Rb4PbO4 [P-1] by DFT-r2SCAN -> specific heat at constant volume at 298 K 0.333 J g⁻¹ K⁻¹
CaZrS3 [Pnma] by DFT-r2SCAN -> specific heat at constant volume at 298 K 0.499 J g⁻¹ K⁻¹
Cs3Fe2Br9 [P63/mmc] by r2SCAN+U+rVV10 -> specific heat at constant volume at 298 K 0.277 J g⁻¹ K⁻¹
KCrP2S7 [C2] by DFT-r2SCAN -> specific heat at constant volume at 298 K 0.620 J g⁻¹ K⁻¹
NiPS4 [P-1] by r2SCAN+rVV10 -> specific heat at constant volume at 298 K 0.578 J g⁻¹ K⁻¹
Ba2ZnSi2S7 [C2/c] by r2SCAN+rVV10 -> specific heat at constant volume at 298 K 0.421 J g⁻¹ K⁻¹
Al2TiBr8 [C2/c] by r2SCAN+U+rVV10 -> specific heat at constant volume at 298 K 0.345 J g⁻¹ K⁻¹
KBaMnO4 [Pnma] by r2SCAN+U -> specific heat at constant volume at 298 K 0.478 J g⁻¹ K⁻¹
TlHoTe2 [R-3m] by r2SCAN+rVV10 -> specific heat at constant volume at 298 K 0.157 J g⁻¹ K⁻¹
α-MnTe by r2SCAN+rVV10 -> specific heat at constant volume at 298 K 0.266 J g⁻¹ K⁻¹
Bi3ScS6 [R-3] by r2SCAN+rVV10 -> specific heat at constant volume at 298 K 0.270 J g⁻¹ K⁻¹
CaMnGeO4 [Pnma] by r2SCAN+U -> specific heat at constant volume at 298 K 0.585 J g⁻¹ K⁻¹